According to BLYP, fluorite cadmium fluoride [Fm-3m] has a maximum phonon frequency at Γ with the non-analytical term correction of 351 cm-1 and a wavenumber of the LO mode at the zone centre of 351 cm-1. Experimentally, CdF2 (Fm-3m) has a zone-centre LO phonon of 404 cm⁻¹ (fluorite, 298 K).
According to DFT-PBE, chalcopyrite copper gallium sulfide [I-42d] has a maximum phonon frequency at Γ with the non-analytical term correction of 365 cm-1.
According to hybrid DFT (HSE06), fluorite ceria has a maximum phonon frequency at Γ with the non-analytical term correction of 587 cm-1 and a wavenumber of the LO mode at the zone centre of 587 cm-1. Measurements on it find a zone-centre LO phonon of 585 cm⁻¹ (fluorite).
At the DFT-PBE level, delafossite copper gallium oxide [R-3m] shows a maximum phonon frequency at Γ with the non-analytical term correction of 705 cm-1.
At the PBE+D3 level, EuPd2Si2 [I4/mmm] (remark: the same as without the splitting, since it is a metal in PBE+D3) shows a maximum phonon frequency at Γ with the non-analytical term correction of 388 cm-1.
At the DFT-PBE level, SrFe2As2 (Sr-122) [I4/mmm] (remark: the same as without the splitting, since it is a metal in PBE) shows a maximum phonon frequency at Γ with the non-analytical term correction of 278 cm-1.
According to DFT (r2SCAN), monoclinic Ga2S3 [Cc] has a maximum phonon frequency at Γ with the non-analytical term correction of 431 cm-1. Experimentally, Ga2S3 (γ, F-43m) has a zone-centre LO phonon of 10.8 THz (298 K, infrared reflectivity).
According to r2SCANh, NaNO2 (sodium nitrite) [Imm2] has a maximum phonon frequency at Γ with the non-analytical term correction of 1437 cm-1.
According to BLYP, rutile tin dioxide [P42/mnm] has a maximum phonon frequency at Γ with the non-analytical term correction of 681 cm-1.
According to RPBE, Mn3O4 (manganese(II,III) oxide) [I41/amd] has a maximum phonon frequency at Γ with the non-analytical term correction of 612 cm-1.
At the revPBE+D3 level, pyrochlore lanthanum hafnate shows a maximum phonon frequency at Γ with the non-analytical term correction of 744 cm-1.
According to B3LYP, NaCl-type ytterbium monosulfide has a maximum phonon frequency at Γ with the non-analytical term correction of 260 cm-1 and a wavenumber of the LO mode at the zone centre of 260 cm-1. Experiment gives YbS (Fm-3m) a zone-centre LO phonon of 272 cm⁻¹ (IR).